Computed values

Task: estimate the r2SCAN+rVV10 result for CoCp(CO)2 adsorbed on bare β-Ga2O3(010) (coverage 0.73 per nm², intact) (remark: the surface is metastable, as it has a lower form; a bond of the surface opens).
Answer: Bader net charge on the adsorbed molecule or its fragments 0.54 e and vacuum level shift upon adsorption -0.62 eV

Task: estimate the rev-vdW-DF2 result for SiH2I adsorbed on a MnP-type RhSi(011) slab (axes b < a < c), Si-terminated and precovered with 8.2 I per nm² (1.58 nm² cell) (remark: the layer rearranges into a higher form than its reference, and a lower one may exist; an adsorbed state may be short-lived).
Answer: net adsorbate charge (Bader partitioning of the electron density) 0.16 e, adsorption-induced work function change 0.06 eV and highest harmonic vibrational frequency of the adsorbate 2221 cm^-1